Simulation summary

We ran MS-PBEl on Ag3In in I4/mmm, no. 139 and found that its density of states within about 0.2 eV of the Fermi energy is 0.286 states/eV per atom and its Fermi-surface average of vF is 13.01 10⁵ m/s.